SCAN run on VPt [P4/mmm] (remark: doubtful: it includes the strain energy of another functional's geometry) finished: total energy with respect to the Pmma structure = -33.53 meV per atom